Calculated properties

TiIr2O7 in P21 | r2SCAN+rVV10 | ρ_calc: 8.20 g/cm^3 | decomposition energy ΔEd (compound minus competing phases): 40 meV/atom | cohesive energy: 5.58 eV per atom | electronic density of states at the Fermi level N(EF): 0.29 per eV per atom
tetragonal ReCo₂Pt in I4̄m2 | r2SCAN | magnetic moment per atom: 0.00 μB/atom
perovskite CoInO₃ in Pnma, NM calculation | r2SCAN+U | ΔHf: -1.49 eV per atom
SrGeRuO5 in C2/c | r2SCAN | transport spin polarization for the optimal current direction: 0.00 % | largest altermagnetic splitting between spin-up and spin-down bands: 0.00 eV | average altermagnetic (AM) splitting of opposite-spin bands: 0.000 eV | stabilization energy of the best altermagnetic state over the best non-altermagnetic state: -2.6 meV per magnetic atom
tetragonal Ba₂HfNb₄O₉ in P4/mmm | r2SCAN | bulk modulus K: 191 GPa
monoclinic Ta₂SbO₇ in C2/c | r2SCAN+rVV10 | ΔHf: -2.61 eV per atom
tetragonal NaAlPo₂ in I4̄2d | HSE06 | calculated smallest valence-to-conduction band separation at the same k-point: 1.69 eV | calculated fundamental gap including spin–orbit effects: 0.99 eV
La3Hf4N4 in P-3m1 | r2SCAN | calculated band-gap energy: 0.00 eV